Computed values

compound  case  functional  remark  binding energy E_b of the hafnium 4f7/2 level with respect to the vacuum level of the surface without adsorbates (calibrated to one measured line) [eV]
fluorinated monoclinic HfO2(-111) with a surface F density of 18.3 × 10¹⁴ cm⁻²  surface Hf atom (bonded to 3 O and 4 F, and to F of the adsorbate; 2.2 Å below the adsorbate-free surface's top heavy atom) beside intact adsorbed SiF4, areal coverage of 0.76 per square nanometer  HSE06 ΔSCF on r²SCAN+rVV10 geometries  its lab check passed, but had no case like this; the surface is metastable, as it has a lower form; its calibration, in a metal, may not carry over; less sure for a transition metal in a compound  25.05